Simulation summary

At the PBEsol on HSE06 geometries level, a complex of a Ge-for-Al substitution and a C-for-N substitution in wurtzite AlN (#186) (charge -1, spin 1/2, about Cs symmetry, nucleus: Al with 4 N at 1.86 to 1.92 Å, 3.15 Å from the atom with the most spin) (remark: this charge is never the stable one; the isotropic part lacks core polarization) shows an isotropic component of the aluminum-27 hyperfine interaction of 17.5 MHz and an axial part b of the aluminum-27 hyperfine interaction (A∥ = A_iso + 2b) of 1.43 MHz.
At the DD-PBE0 on HSE06 geometries level, a Se-for-O substitution in alpha-Al2O3 (charge +1, spin 1/2, about C2 symmetry, nucleus: Al with 5 O at 1.76 to 2.12 Å and 1 Se at 2.33 Å, 2.33 Å from the atom with the most spin, mean of 2 alike) (remark: this charge is never the stable one; the isotropic part lacks core polarization) shows an isotropic component of the aluminum-27 hyperfine interaction of 9.36 MHz and an axial part b of the aluminum-27 hyperfine interaction (A∥ = A_iso + 2b) of 3.56 MHz.